Relaxed structures from a DFT study of the reaction SiHCl2* → SiHCl* + Cl* (decomposition of an adsorbed fragment; the group's Cl moves to a surface Ge atom that is three or more bonds from its site, and its Si atom bonds to a surface Ge atom that is two bonds from its site) at the two atoms of one dimer (Ge-SiHCl2 and Ge-H) on otherwise clean Ge(001)-2×1

They can include metastable forms and reference structures, such as a clean host or a free molecule. Learned potentials proposed many of the starting structures, and made any amorphous part.

A slab (Cl2Ge112H34Si), relaxed in r2SCAN+rVV10 with the first 64 atoms held:
149
Lattice="16.001 0 0 0 16.001 0 0 0 25" pbc="T T F"
H 2 0.829 6
H 6 0.829 6
H 10.001 0.829 6
H 14.001 0.829 6
H 2 3.171 6
H 6 3.171 6
H 10.001 3.171 6
H 14.001 3.171 6
H 2 4.829 6
H 6 4.829 6
H 10.001 4.829 6
H 14.001 4.829 6
H 2 7.171 6
H 6 7.171 6
H 10.001 7.171 6
H 14.001 7.171 6
H 2 8.83 6
H 6 8.83 6
H 10.001 8.83 6
H 14.001 8.83 6
H 2 11.172 6
H 6 11.172 6
H 10.001 11.172 6
H 14.001 11.172 6
H 2 12.83 6
H 6 12.83 6
H 10.001 12.83 6
H 14.001 12.83 6
H 2 15.172 6
H 6 15.172 6
H 10.001 15.172 6
H 14.001 15.172 6
Ge 2 2 7
Ge 6 2 7
Ge 10.001 2 7
Ge 14.001 2 7
Ge 2 6 7
Ge 6 6 7
Ge 10.001 6 7
Ge 14.001 6 7
Ge 2 10.001 7
Ge 6 10.001 7
Ge 10.001 10.001 7
Ge 14.001 10.001 7
Ge 2 14.001 7
Ge 6 14.001 7
Ge 10.001 14.001 7
Ge 14.001 14.001 7
Ge 0 2 8.414
Ge 4 2 8.414
Ge 8.001 2 8.414
Ge 12.001 2 8.414
Ge 0 6 8.414
Ge 4 6 8.414
Ge 8.001 6 8.414
Ge 12.001 6 8.414
Ge 0 10.001 8.414
Ge 4 10.001 8.414
Ge 8.001 10.001 8.414
Ge 12.001 10.001 8.414
Ge 0 14.001 8.414
Ge 4 14.001 8.414
Ge 8.001 14.001 8.414
Ge 12.001 14.001 8.414
Ge 4.03 0 9.829
Ge 7.97 0 9.833
Ge 12.046 0 9.813
Ge 15.955 0 9.818
Ge 4.047 4.001 9.817
Ge 7.961 3.999 9.817
Ge 12.035 3.997 9.828
Ge 15.974 4 9.832
Ge 4.034 8 9.834
Ge 7.96 8.001 9.83
Ge 12.027 8 9.816
Ge 15.956 8 9.817
Ge 4.047 12 9.817
Ge 7.962 12.002 9.816
Ge 12.035 12.003 9.828
Ge 15.973 12.002 9.832
Ge 1.98 0 11.144
Ge 10.025 -0.001 11.143
Ge 2.022 4.003 11.147
Ge 9.99 4.002 11.143
Ge 1.98 8.001 11.144
Ge 10.003 8 11.149
Ge 2.022 12 11.147
Ge 9.991 11.998 11.142
Ge 5.996 0 11.333
Ge 13.997 0 11.323
Ge 6.004 4.007 11.321
Ge 14.002 3.994 11.333
Ge 5.999 8 11.349
Ge 13.987 8.001 11.31
Ge 6.004 11.994 11.321
Ge 14.002 12.008 11.333
Ge 1.999 2.001 12.534
Ge 10 2 12.529
Ge 1.999 6.004 12.538
Ge 9.96 5.992 12.519
Ge 1.999 9.999 12.536
Ge 9.96 10.008 12.519
Ge 1.998 14.002 12.536
Ge 10 14 12.528
Ge 5.992 2.005 12.779
Ge 13.998 1.996 12.796
Ge 6.014 5.993 12.805
Ge 14.011 6.004 12.775
Ge 6.013 10.008 12.804
Ge 14.012 9.998 12.776
Ge 5.993 13.996 12.779
Ge 13.997 14.006 12.796
Ge 0.086 1.865 14.129
Ge 11.909 1.854 14.134
Ge 3.913 2.131 14.126
Ge 8.077 2.126 14.109
Ge 3.918 5.869 14.129
Ge 8.113 5.892 14.129
Ge 11.897 6.023 14.071
Ge 0.086 6.132 14.133
Ge 0.087 9.867 14.133
Ge 11.897 9.981 14.071
Ge 3.916 10.13 14.127
Ge 8.113 10.108 14.127
Ge 3.914 13.868 14.127
Ge 8.079 13.874 14.108
Ge 0.085 14.133 14.129
Ge 11.907 14.149 14.133
Ge 3.019 -0.001 14.913
Ge 8.969 0 14.903
Ge 10.948 3.946 14.939
Ge 0.981 3.998 14.915
Ge 3.022 7.999 14.922
Ge 0.981 12.001 14.916
Ge 10.947 12.058 14.939
Ge 8.673 8.001 15.29
Ge 11.169 8.002 15.329
Ge 0.628 -0.002 15.746
Ge 11.36 0.001 15.749
Ge 3.372 4.001 15.741
Ge 8.563 3.988 15.737
Ge 0.623 7.999 15.75
Ge 3.373 11.999 15.742
Ge 8.563 12.01 15.736
H 11.73 8.002 16.76
Si 8.088 8.01 17.59
H 6.631 8.035 17.857
Cl 8.84 6.34 18.526
Cl 8.892 9.661 18.518

A slab (Cl2Ge112H36Si), relaxed in r2SCAN+rVV10 with the first 64 atoms held:
151
Lattice="16.001 0 0 0 16.001 0 0 0 25" pbc="T T F"
H 2 0.829 6
H 6 0.829 6
H 10.001 0.829 6
H 14.001 0.829 6
H 2 3.171 6
H 6 3.171 6
H 10.001 3.171 6
H 14.001 3.171 6
H 2 4.829 6
H 6 4.829 6
H 10.001 4.829 6
H 14.001 4.829 6
H 2 7.171 6
H 6 7.171 6
H 10.001 7.171 6
H 14.001 7.171 6
H 2 8.83 6
H 6 8.83 6
H 10.001 8.83 6
H 14.001 8.83 6
H 2 11.172 6
H 6 11.172 6
H 10.001 11.172 6
H 14.001 11.172 6
H 2 12.83 6
H 6 12.83 6
H 10.001 12.83 6
H 14.001 12.83 6
H 2 15.172 6
H 6 15.172 6
H 10.001 15.172 6
H 14.001 15.172 6
Ge 2 2 7
Ge 6 2 7
Ge 10.001 2 7
Ge 14.001 2 7
Ge 2 6 7
Ge 6 6 7
Ge 10.001 6 7
Ge 14.001 6 7
Ge 2 10.001 7
Ge 6 10.001 7
Ge 10.001 10.001 7
Ge 14.001 10.001 7
Ge 2 14.001 7
Ge 6 14.001 7
Ge 10.001 14.001 7
Ge 14.001 14.001 7
Ge 0 2 8.414
Ge 4 2 8.414
Ge 8.001 2 8.414
Ge 12.001 2 8.414
Ge 0 6 8.414
Ge 4 6 8.414
Ge 8.001 6 8.414
Ge 12.001 6 8.414
Ge 0 10.001 8.414
Ge 4 10.001 8.414
Ge 8.001 10.001 8.414
Ge 12.001 10.001 8.414
Ge 0 14.001 8.414
Ge 4 14.001 8.414
Ge 8.001 14.001 8.414
Ge 12.001 14.001 8.414
Ge 15.934 0 9.829
Ge 4.049 4.003 9.829
Ge 7.978 4.003 9.825
Ge 12.026 4.005 9.844
Ge 15.96 3.998 9.831
Ge 4.021 7.993 9.817
Ge 7.958 7.997 9.818
Ge 12.044 7.983 9.805
Ge 15.965 7.997 9.818
Ge 4.042 12.009 9.811
Ge 7.976 12.004 9.808
Ge 12.06 12.018 9.808
Ge 15.98 12.008 9.823
Ge 4.019 15.997 9.842
Ge 7.961 15.998 9.833
Ge 12.012 15.995 9.84
Ge 2.009 4.003 11.141
Ge 1.99 8.001 11.149
Ge 10.008 7.959 11.107
Ge 2.02 11.999 11.144
Ge 10.022 12.036 11.104
Ge 1.963 0.002 11.159
Ge 9.986 4.017 11.192
Ge 9.976 15.978 11.191
Ge 6.029 4.013 11.332
Ge 13.999 3.989 11.35
Ge 5.982 7.988 11.31
Ge 14.003 7.984 11.311
Ge 6.009 12.009 11.293
Ge 14.02 12.024 11.322
Ge 6.001 15.987 11.344
Ge 13.975 0.005 11.351
Ge 10.133 9.999 12.358
Ge 2.002 2.01 12.543
Ge 10.059 1.996 12.548
Ge 2.028 5.993 12.518
Ge 2.066 10.008 12.52
Ge 1.997 13.994 12.545
Ge 9.992 6.025 12.593
Ge 9.994 13.967 12.586
Ge 5.983 10.007 12.718
Ge 14.031 10.002 12.734
Ge 5.984 2.003 12.782
Ge 13.962 2 12.836
Ge 5.986 6.009 12.815
Ge 13.959 6.001 12.801
Ge 6 13.977 12.809
Ge 13.973 14.002 12.821
Ge 8.197 10.005 13.747
Ge 11.932 10.001 14.01
Ge 0.079 1.864 14.135
Ge 8.081 2.009 14.121
Ge 3.913 2.135 14.145
Ge 3.885 5.873 14.117
Ge 0.087 6.027 14.075
Ge 0.118 9.984 14.062
Ge 3.932 10.126 14.12
Ge 3.912 13.863 14.141
Ge 0.077 14.144 14.144
Ge 11.875 2.002 14.201
Ge 11.868 5.933 14.165
Ge 8.055 6.128 14.225
Ge 8.07 13.878 14.217
Ge 11.868 14.071 14.159
Ge 1.04 3.953 14.95
Ge 1.054 12.058 14.948
Ge 3.019 15.998 14.921
Ge 9.13 4.051 14.994
Ge 9.129 15.968 14.991
Ge 3.335 8.001 15.226
Ge 0.83 8.006 15.327
Ge 11.291 8.039 15.307
Ge 11.298 11.968 15.305
Ge 8.799 8.248 15.354
Ge 8.809 11.759 15.353
Ge 0.631 0.006 15.747
Ge 11.491 0.015 15.721
Ge 11.494 3.986 15.725
Ge 3.428 4.016 15.768
Ge 3.445 11.985 15.765
H 6.484 10.017 16.687
H 0.299 8.018 16.768
H 11.81 8.13 16.752
Si 7.967 10.006 16.836
H 11.817 11.875 16.75
Cl 4.037 7.982 17.308
Cl 8.395 10.006 18.853

A slab (Cl2Ge112H34Si), relaxed in r2SCAN+rVV10 with the first 64 atoms held:
149
Lattice="16.001 0 0 0 16.001 0 0 0 25" pbc="T T F"
H 2 0.829 6
H 6 0.829 6
H 10.001 0.829 6
H 14.001 0.829 6
H 2 3.171 6
H 6 3.171 6
H 10.001 3.171 6
H 14.001 3.171 6
H 2 4.829 6
H 6 4.829 6
H 10.001 4.829 6
H 14.001 4.829 6
H 2 7.171 6
H 6 7.171 6
H 10.001 7.171 6
H 14.001 7.171 6
H 2 8.83 6
H 6 8.83 6
H 10.001 8.83 6
H 14.001 8.83 6
H 2 11.172 6
H 6 11.172 6
H 10.001 11.172 6
H 14.001 11.172 6
H 2 12.83 6
H 6 12.83 6
H 10.001 12.83 6
H 14.001 12.83 6
H 2 15.172 6
H 6 15.172 6
H 10.001 15.172 6
H 14.001 15.172 6
Ge 2 2 7
Ge 6 2 7
Ge 10.001 2 7
Ge 14.001 2 7
Ge 2 6 7
Ge 6 6 7
Ge 10.001 6 7
Ge 14.001 6 7
Ge 2 10.001 7
Ge 6 10.001 7
Ge 10.001 10.001 7
Ge 14.001 10.001 7
Ge 2 14.001 7
Ge 6 14.001 7
Ge 10.001 14.001 7
Ge 14.001 14.001 7
Ge 0 2 8.414
Ge 4 2 8.414
Ge 8.001 2 8.414
Ge 12.001 2 8.414
Ge 0 6 8.414
Ge 4 6 8.414
Ge 8.001 6 8.414
Ge 12.001 6 8.414
Ge 0 10.001 8.414
Ge 4 10.001 8.414
Ge 8.001 10.001 8.414
Ge 12.001 10.001 8.414
Ge 0 14.001 8.414
Ge 4 14.001 8.414
Ge 8.001 14.001 8.414
Ge 12.001 14.001 8.414
Ge 15.935 0 9.827
Ge 4.048 4.005 9.829
Ge 7.978 4.003 9.823
Ge 12.026 4.005 9.843
Ge 15.962 3.999 9.831
Ge 4.02 7.992 9.817
Ge 7.956 7.998 9.818
Ge 12.042 7.984 9.804
Ge 15.964 7.997 9.819
Ge 4.041 12.008 9.812
Ge 7.976 12.005 9.809
Ge 12.059 12.019 9.81
Ge 15.981 12.006 9.824
Ge 4.021 15.997 9.839
Ge 7.963 15.996 9.836
Ge 12.011 15.994 9.841
Ge 2.008 4.002 11.146
Ge 10.008 7.957 11.107
Ge 2.018 11.998 11.149
Ge 10.022 12.038 11.109
Ge 1.966 0.002 11.153
Ge 9.986 4.018 11.187
Ge 1.987 8 11.152
Ge 9.978 15.978 11.2
Ge 13.975 0.009 11.347
Ge 6.031 4.011 11.329
Ge 14 3.989 11.347
Ge 5.98 7.986 11.309
Ge 14 7.983 11.309
Ge 6.01 12.011 11.292
Ge 14.019 12.026 11.322
Ge 6.001 15.988 11.344
Ge 10.128 10 12.358
Ge 2.002 2.005 12.542
Ge 10.058 2.002 12.547
Ge 2.038 5.999 12.53
Ge 2.078 9.999 12.534
Ge 1.998 13.998 12.54
Ge 9.99 6.024 12.589
Ge 9.984 13.958 12.609
Ge 5.984 10.008 12.713
Ge 14.026 10.001 12.732
Ge 5.983 2.003 12.781
Ge 13.964 2.001 12.833
Ge 5.992 6.005 12.812
Ge 13.953 6 12.797
Ge 5.997 13.979 12.81
Ge 13.983 14.006 12.817
Ge 8.191 9.994 13.747
Ge 11.935 10.012 14.015
Ge 0.079 1.861 14.131
Ge 8.081 2.004 14.119
Ge 3.912 2.135 14.144
Ge 3.899 5.865 14.122
Ge 0.073 6.033 14.082
Ge 0.105 9.972 14.07
Ge 3.947 10.132 14.128
Ge 3.908 13.864 14.138
Ge 0.082 14.147 14.139
Ge 11.876 2.014 14.194
Ge 11.865 5.933 14.16
Ge 8.058 6.121 14.222
Ge 8.05 13.869 14.243
Ge 11.888 14.088 14.165
Ge 3.018 -0.001 14.923
Ge 1.034 3.955 14.936
Ge 1.047 12.051 14.933
Ge 9.132 4.043 14.996
Ge 9.124 15.958 14.986
Ge 3.37 8 15.227
Ge 11.292 8.039 15.3
Ge 11.314 11.98 15.332
Ge 0.835 8.003 15.355
Ge 8.799 8.24 15.354
Ge 8.813 11.747 15.356
Ge 0.63 0.006 15.748
Ge 11.487 0.032 15.711
Ge 11.497 3.991 15.727
Ge 3.419 4.011 15.768
Ge 3.434 11.991 15.764
H 11.812 8.12 16.745
H 6.475 10.006 16.665
Si 7.955 9.995 16.831
Cl 4.105 7.973 17.296
Cl 8.362 9.987 18.853

A slab (Cl2Ge112H34Si), relaxed in r2SCAN+rVV10 with the first 64 atoms held:
149
Lattice="16.001 0 0 0 16.001 0 0 0 25" pbc="T T F"
H 2 0.829 6
H 6 0.829 6
H 10.001 0.829 6
H 14.001 0.829 6
H 2 3.171 6
H 6 3.171 6
H 10.001 3.171 6
H 14.001 3.171 6
H 2 4.829 6
H 6 4.829 6
H 10.001 4.829 6
H 14.001 4.829 6
H 2 7.171 6
H 6 7.171 6
H 10.001 7.171 6
H 14.001 7.171 6
H 2 8.83 6
H 6 8.83 6
H 10.001 8.83 6
H 14.001 8.83 6
H 2 11.172 6
H 6 11.172 6
H 10.001 11.172 6
H 14.001 11.172 6
H 2 12.83 6
H 6 12.83 6
H 10.001 12.83 6
H 14.001 12.83 6
H 2 15.172 6
H 6 15.172 6
H 10.001 15.172 6
H 14.001 15.172 6
Ge 2 2 7
Ge 6 2 7
Ge 10.001 2 7
Ge 14.001 2 7
Ge 2 6 7
Ge 6 6 7
Ge 10.001 6 7
Ge 14.001 6 7
Ge 2 10.001 7
Ge 6 10.001 7
Ge 10.001 10.001 7
Ge 14.001 10.001 7
Ge 2 14.001 7
Ge 6 14.001 7
Ge 10.001 14.001 7
Ge 14.001 14.001 7
Ge 0 2 8.414
Ge 4 2 8.414
Ge 8.001 2 8.414
Ge 12.001 2 8.414
Ge 0 6 8.414
Ge 4 6 8.414
Ge 8.001 6 8.414
Ge 12.001 6 8.414
Ge 0 10.001 8.414
Ge 4 10.001 8.414
Ge 8.001 10.001 8.414
Ge 12.001 10.001 8.414
Ge 0 14.001 8.414
Ge 4 14.001 8.414
Ge 8.001 14.001 8.414
Ge 12.001 14.001 8.414
Ge 4.028 0.001 9.835
Ge 7.956 0.009 9.848
Ge 12.006 0.008 9.838
Ge 4.046 3.991 9.809
Ge 7.963 3.996 9.805
Ge 12.069 3.986 9.801
Ge 15.993 3.997 9.818
Ge 4.01 8.009 9.814
Ge 7.958 8.002 9.822
Ge 12.043 8.013 9.803
Ge 15.953 8.005 9.818
Ge 4.064 11.998 9.833
Ge 7.986 12.003 9.836
Ge 12.032 11.994 9.848
Ge 15.972 11.999 9.836
Ge 15.945 15.998 9.822
Ge 2.028 4 11.148
Ge 10.025 3.974 11.081
Ge 1.975 8.007 11.148
Ge 10.017 8.077 11.113
Ge 2.027 12.002 11.147
Ge 1.973 15.994 11.145
Ge 9.984 0.013 11.213
Ge 10.001 11.994 11.203
Ge 6.001 3.972 11.303
Ge 14.028 3.991 11.306
Ge 5.969 8.029 11.298
Ge 13.991 8.029 11.313
Ge 6.032 11.997 11.349
Ge 14.007 11.985 11.348
Ge 13.974 15.973 11.323
Ge 5.987 15.995 11.359
Ge 10.077 6.008 12.341
Ge 1.988 1.996 12.529
Ge 2.019 6.003 12.533
Ge 1.989 10.004 12.543
Ge 1.993 13.999 12.544
Ge 9.897 2.075 12.592
Ge 9.972 9.99 12.603
Ge 9.957 14.006 12.595
Ge 5.949 6.004 12.683
Ge 14.067 6.002 12.727
Ge 5.989 2.005 12.823
Ge 14.033 1.987 12.759
Ge 6.003 9.987 12.819
Ge 13.95 9.991 12.831
Ge 6.009 13.992 12.825
Ge 13.975 13.989 12.81
Ge 8.136 6.008 13.748
Ge 11.951 6.051 13.972
Ge 0.089 1.853 14.141
Ge 11.942 1.906 14.108
Ge 3.889 2.121 14.128
Ge 3.933 5.874 14.131
Ge 0.107 6.127 14.124
Ge 0.066 9.861 14.131
Ge 3.906 10.136 14.135
Ge 3.909 13.858 14.142
Ge 0.073 14.112 14.13
Ge 8.042 1.921 14.245
Ge 8.076 9.959 14.204
Ge 11.843 10.092 14.168
Ge 11.902 13.76 14.178
Ge 8.09 14.051 14.177
Ge 0.987 3.991 14.912
Ge 11.039 4.005 14.889
Ge 3.02 8.003 14.916
Ge 0.977 11.984 14.922
Ge 10.877 15.845 14.934
Ge 3.003 15.985 14.923
Ge 8.588 4.164 15.32
Ge 8.75 7.789 15.323
Ge 11.237 7.978 15.292
Ge 8.856 12.003 15.377
Ge 3.38 3.997 15.74
Ge 0.625 7.995 15.745
Ge 11.4 11.935 15.845
Ge 3.369 11.995 15.763
Ge 0.61 15.978 15.751
Ge 8.53 15.971 15.775
H 11.773 7.832 16.727
Si 8.044 6.021 16.843
H 6.552 5.994 16.85
Cl 7.848 12.021 17.339
Cl 8.677 5.975 18.805

A slab (Cl2Ge112H34Si), relaxed in r2SCAN+rVV10 with the first 64 atoms held:
149
Lattice="16.001 0 0 0 16.001 0 0 0 25" pbc="T T F"
H 2 0.829 6
H 6 0.829 6
H 10.001 0.829 6
H 14.001 0.829 6
H 2 3.171 6
H 6 3.171 6
H 10.001 3.171 6
H 14.001 3.171 6
H 2 4.829 6
H 6 4.829 6
H 10.001 4.829 6
H 14.001 4.829 6
H 2 7.171 6
H 6 7.171 6
H 10.001 7.171 6
H 14.001 7.171 6
H 2 8.83 6
H 6 8.83 6
H 10.001 8.83 6
H 14.001 8.83 6
H 2 11.172 6
H 6 11.172 6
H 10.001 11.172 6
H 14.001 11.172 6
H 2 12.83 6
H 6 12.83 6
H 10.001 12.83 6
H 14.001 12.83 6
H 2 15.172 6
H 6 15.172 6
H 10.001 15.172 6
H 14.001 15.172 6
Ge 2 2 7
Ge 6 2 7
Ge 10.001 2 7
Ge 14.001 2 7
Ge 2 6 7
Ge 6 6 7
Ge 10.001 6 7
Ge 14.001 6 7
Ge 2 10.001 7
Ge 6 10.001 7
Ge 10.001 10.001 7
Ge 14.001 10.001 7
Ge 2 14.001 7
Ge 6 14.001 7
Ge 10.001 14.001 7
Ge 14.001 14.001 7
Ge 0 2 8.414
Ge 4 2 8.414
Ge 8.001 2 8.414
Ge 12.001 2 8.414
Ge 0 6 8.414
Ge 4 6 8.414
Ge 8.001 6 8.414
Ge 12.001 6 8.414
Ge 0 10.001 8.414
Ge 4 10.001 8.414
Ge 8.001 10.001 8.414
Ge 12.001 10.001 8.414
Ge 0 14.001 8.414
Ge 4 14.001 8.414
Ge 8.001 14.001 8.414
Ge 12.001 14.001 8.414
Ge 15.952 0.003 9.819
Ge 4.05 4.004 9.834
Ge 7.976 4 9.836
Ge 12.043 4.007 9.847
Ge 15.978 4 9.83
Ge 3.998 7.992 9.816
Ge 7.941 8 9.822
Ge 12.047 7.985 9.81
Ge 15.963 7.996 9.819
Ge 0.001 12.006 9.817
Ge 4.037 12.01 9.813
Ge 7.958 12.005 9.809
Ge 12.077 12.015 9.803
Ge 4.023 15.999 9.829
Ge 7.947 15.992 9.842
Ge 12.015 15.993 9.839
Ge 1.977 0.004 11.146
Ge 10.003 7.935 11.103
Ge 10.028 12.025 11.075
Ge 2.014 4.013 11.158
Ge 10.003 4.009 11.189
Ge 1.974 7.998 11.165
Ge 2.022 11.99 11.162
Ge 9.978 15.972 11.195
Ge 13.984 0.022 11.326
Ge 6.024 4.015 11.35
Ge 14.019 4.021 11.347
Ge 5.957 7.984 11.304
Ge 14.001 7.977 11.317
Ge 5.995 12.018 11.308
Ge 14.039 12.003 11.306
Ge 5.981 15.999 11.352
Ge 10.081 9.998 12.349
Ge 1.995 2 12.531
Ge 2.048 10.001 12.548
Ge 1.992 14.007 12.529
Ge 9.99 1.989 12.571
Ge 2.012 5.997 12.551
Ge 9.979 6.01 12.602
Ge 9.905 13.925 12.588
Ge 5.916 9.998 12.71
Ge 14.113 9.999 12.739
Ge 5.975 2.009 12.805
Ge 14.025 2.013 12.805
Ge 5.945 6.022 12.824
Ge 14.01 6.01 12.835
Ge 5.977 13.992 12.819
Ge 14.065 14.006 12.759
Ge 8.126 10.004 13.739
Ge 11.98 9.949 13.961
Ge 0.109 1.891 14.147
Ge 8.065 1.891 14.149
Ge 3.893 2.148 14.145
Ge 3.859 5.928 14.148
Ge 11.875 5.944 14.144
Ge 3.887 13.866 14.137
Ge 11.961 14.069 14.091
Ge 11.934 2.19 14.155
Ge 8.025 6.119 14.213
Ge 0.109 6.173 14.161
Ge 0.146 9.84 14.152
Ge 3.897 10.074 14.151
Ge 0.113 14.132 14.156
Ge 8.04 14.067 14.229
Ge 3.01 0.007 14.922
Ge 10.904 0.119 14.938
Ge 1.012 4.033 14.913
Ge 1.021 11.986 14.907
Ge 11.048 11.98 14.894
Ge 9.019 4.006 14.987
Ge 3.178 8.003 15.297
Ge 11.26 8.036 15.3
Ge 8.777 8.253 15.334
Ge 8.597 11.838 15.32
Ge 3.389 4.031 15.745
Ge 3.4 11.981 15.736
Ge 0.62 0.015 15.761
Ge 8.548 0.004 15.781
Ge 11.407 4.059 15.761
Ge 0.638 8.007 15.826
H 11.797 8.166 16.734
H 6.548 10.021 16.874
Si 8.036 10.002 16.863
Cl 4.203 7.978 17.262
Cl 8.701 10.049 18.812

A slab (Cl2Ge112H34Si), relaxed in r2SCAN+rVV10 with the first 64 atoms held:
149
Lattice="16.001 0 0 0 16.001 0 0 0 25" pbc="T T F"
H 2 0.829 6
H 6 0.829 6
H 10.001 0.829 6
H 14.001 0.829 6
H 2 3.171 6
H 6 3.171 6
H 10.001 3.171 6
H 14.001 3.171 6
H 2 4.829 6
H 6 4.829 6
H 10.001 4.829 6
H 14.001 4.829 6
H 2 7.171 6
H 6 7.171 6
H 10.001 7.171 6
H 14.001 7.171 6
H 2 8.83 6
H 6 8.83 6
H 10.001 8.83 6
H 14.001 8.83 6
H 2 11.172 6
H 6 11.172 6
H 10.001 11.172 6
H 14.001 11.172 6
H 2 12.83 6
H 6 12.83 6
H 10.001 12.83 6
H 14.001 12.83 6
H 2 15.172 6
H 6 15.172 6
H 10.001 15.172 6
H 14.001 15.172 6
Ge 2 2 7
Ge 6 2 7
Ge 10.001 2 7
Ge 14.001 2 7
Ge 2 6 7
Ge 6 6 7
Ge 10.001 6 7
Ge 14.001 6 7
Ge 2 10.001 7
Ge 6 10.001 7
Ge 10.001 10.001 7
Ge 14.001 10.001 7
Ge 2 14.001 7
Ge 6 14.001 7
Ge 10.001 14.001 7
Ge 14.001 14.001 7
Ge 0 2 8.414
Ge 4 2 8.414
Ge 8.001 2 8.414
Ge 12.001 2 8.414
Ge 0 6 8.414
Ge 4 6 8.414
Ge 8.001 6 8.414
Ge 12.001 6 8.414
Ge 0 10.001 8.414
Ge 4 10.001 8.414
Ge 8.001 10.001 8.414
Ge 12.001 10.001 8.414
Ge 0 14.001 8.414
Ge 4 14.001 8.414
Ge 8.001 14.001 8.414
Ge 12.001 14.001 8.414
Ge 4.026 0.002 9.832
Ge 7.946 0.009 9.843
Ge 12.015 0.006 9.836
Ge 0.008 3.997 9.818
Ge 4.039 3.991 9.817
Ge 7.952 3.997 9.811
Ge 12.076 3.985 9.8
Ge 4 8.008 9.82
Ge 7.937 8 9.823
Ge 12.047 8.017 9.806
Ge 15.967 8.005 9.818
Ge 4.05 11.997 9.835
Ge 7.972 12.001 9.839
Ge 12.038 11.994 9.846
Ge 15.976 12.002 9.826
Ge 15.957 15.998 9.815
Ge 1.979 0 11.146
Ge 10.025 3.975 11.069
Ge 10.002 8.065 11.097
Ge 9.98 0.024 11.195
Ge 2.029 4.022 11.172
Ge 1.976 8.002 11.169
Ge 2.012 11.996 11.152
Ge 10 11.987 11.193
Ge 5.993 3.986 11.321
Ge 14.04 3.997 11.294
Ge 5.956 8.012 11.315
Ge 14.001 8.027 11.307
Ge 14.014 11.979 11.339
Ge 13.988 15.974 11.315
Ge 5.983 0.005 11.36
Ge 6.023 11.983 11.358
Ge 10.071 6.002 12.339
Ge 1.995 1.999 12.528
Ge 2.004 10.013 12.54
Ge 1.994 14.005 12.532
Ge 9.903 2.075 12.582
Ge 2.06 6.009 12.571
Ge 9.969 9.982 12.605
Ge 9.987 14.007 12.578
Ge 14.075 1.989 12.739
Ge 5.911 6.003 12.737
Ge 14.115 6.002 12.718
Ge 5.98 2.01 12.837
Ge 5.939 9.974 12.838
Ge 14.002 9.994 12.824
Ge 5.972 13.992 12.811
Ge 14.027 13.985 12.793
Ge 8.132 5.989 13.749
Ge 11.987 6.056 13.936
Ge 0.109 1.866 14.146
Ge 11.976 1.917 14.063
Ge 3.882 2.139 14.147
Ge 0.13 6.158 14.141
Ge 0.096 9.837 14.146
Ge 3.84 10.082 14.145
Ge 11.872 10.053 14.137
Ge 3.888 13.856 14.149
Ge 0.103 14.108 14.143
Ge 8.055 1.924 14.243
Ge 3.897 5.945 14.205
Ge 8.026 9.868 14.233
Ge 11.946 13.799 14.153
Ge 8.064 14.104 14.16
Ge 1.001 4.014 14.901
Ge 11.082 4.013 14.853
Ge 1.004 11.968 14.914
Ge 10.923 15.874 14.924
Ge 2.995 15.995 14.921
Ge 9.022 11.988 14.992
Ge 8.641 4.161 15.312
Ge 3.12 8.033 15.315
Ge 11.265 7.955 15.29
Ge 8.778 7.714 15.36
Ge 3.37 4.013 15.752
Ge 0.587 7.998 15.806
Ge 11.411 11.935 15.757
Ge 3.38 11.974 15.751
Ge 0.604 15.986 15.758
Ge 8.578 15.987 15.786
H 11.826 7.821 16.717
Si 8.313 5.933 16.997
Cl 3.968 8.233 17.347
Cl 6.346 5.797 17.558
H 9.132 5.905 18.242
